Computed values

compound; theory; dTS(C-H), breaking bond [Å]; H···O distance in the TS geometry (bond making) [Å]; magnitude of the imaginary frequency at the transition state in the rigid-slab approximation [cm⁻¹]; q_Bader(ads) at the TS [e]; ZPVE correction to the forward barrier height [eV]
reaction of adsorbed cyclo[CCHCH(O)CHCH] with adsorbed O to adsorbed cyclo[CCCHCH(O)CH] and OH on Rh(100); rev-vdW-DF2; 1.38; 1.38; 1579; -1.44; -0.11